formula; system; method; remark; harmonic vibrational frequency shift on substituting ¹³C for the defect's ¹²C [1/cm]; Δω_harm (¹⁶O → ¹⁸O at the defect O) [1/cm]
4H-silicon carbide; carbon self-interstitial complexed with an interstitial oxygen atom (Cᵢ–Oᵢ), 4H polytype, charge -2, C1 symmetry, local vibrational mode: the 3rd highest of 4 found about its light atoms, mainly a stretch of C-O; r²SCAN; may lie within the host's longitudinal optical band; -10.3; -18.5